Calculated properties

Formula, System, Functional, Remark, Result
bare Ru(0001), "reaction Ru(PhEt)(Et-chd) → Ru(PhEt)* + Et-chd* (Ru(PhEt)(Et-chd) = (1-ethyl-1,4-cyclohexadiene)(ethylbenzene)ruthenium) at a full inhibitor layer of bis(dimethylamino)dimethylsilane (bound by SiMe2(NMe2)2 → SiC6H17N2* + ½ H2; 1.9 per nm²), 1.57 nm² cell", optB88-vdW//r²SCAN+rVV10, "not checked against measurements; a spectator ligand has slipped on or left its metal; the inhibitors move aside, over an unknown barrier", reaction energy (from the separated reactants to the adsorbed products) -0.71 eV
the reaction COH* → OH* + C* on Mo(110), -, RPBE//rev-vdW-DF2, not checked against measurements, reaction energy (each species adsorbed separately) -1.07 eV